Calculated properties

Compound	Symmetry	System	Method	Remark	ΔE<sub>sub</sub> [eV]
δ-tungsten mononitride	No. 187	Sr-on-W substitution, 1 in 18	PET-MAD-S 1.6 (machine-learned potential)	-	-0.4
Al<sub>2</sub>In<sub>2</sub>NP<sub>3</sub>	No. 25	C-on-P substitution (site 1 of 2), 1 in 12	DFT-r2SCAN	-	2.5
Mg-Pt-Zn compound Mg<sub>3</sub>Pt<sub>4</sub>Zn	No. 12	Pb-on-Mg substitution (next to 8 Pt and 4 Zn), 1 in 12	DFT-PBEsol	-	2.1
U-Co compound UCo<sub>3</sub>	No. 12	Rh-on-Co substitution (site 1 of 3), 1 in 27	SCAN+rVV10	doubtful: it includes the strain energy of another functional's geometry	-0.2
Mg-La compound Mg<sub>2</sub>La	No. 194	Cd-on-Mg substitution (site 1 of 2), 1 in 24	DFT-r2SCAN	-	-0.5
yttrium scandium oxide (Y<sub>3</sub>ScO<sub>6</sub>)	No. 36	Al-on-Sc substitution, 1 in 4	MACE-MPA-0 (machine-learned potential)	-	0.9
strontium zinc oxide	No. 33	N-on-O substitution (site 1 of 2), 1 in 16	DFT-r2SCAN	doubtful: the cells may differ in a second way, such as a distortion that only some of them made, so their differences needn't come from the stated change	4.9
HfTaSnS6	P3m1	Se substituting for S (site 3 of 6), 1 in 24	r²SCAN+D3(BJ)	-	0.4
AlGa<sub>2</sub>B<sub>2</sub>As<sub>5</sub>	No. 8	C-on-B substitution (site 1 of 2), 1 in 12	DFT-r2SCAN	doubtful	2.9
lutetium zinc oxide (Lu<sub>2</sub>ZnO<sub>4</sub>)	No. 12	Zr-on-Lu substitution (site 2 of 2), 1 in 8	MACE-MPA-0 (machine-learned potential)	-	0.8
cubic aluminium phosphide	-	vanadium-on-Al substitution, 1 in 27	SCAN+rVV10	doubtful: it includes the strain energy of another functional's geometry	1.3
In<sub>3</sub>AgAs<sub>2</sub>Te<sub>2</sub>	No. 115	Ga-on-In substitution (next to 2 As and 2 Te), 1 in 12	PET-OMat-S (machine-learned potential)	-	0.0
CrB-type scandium monosilicide	No. 63	Ti-on-Sc substitution, 1 in 14	DFT-HSE06	doubtful: it includes the strain energy of another functional's geometry	0.5
hafnium nickel phosphide (HfNiP)	No. 187	Cu-on-Ni substitution, 1 in 12	DFT-PBEsol	-	1.0
Co2ZrSi2	I4/mmm	Sc substituting for Co, 1 in 10	MACE-MPA-0 (machine-learned potential)	-	1.8
ZnBeSi<sub>2</sub>P<sub>4</sub>	No. 82	Sb-on-Zn substitution, 1 in 4	DFT (LDA)	doubtful: it includes the strain energy of another functional's geometry	3.4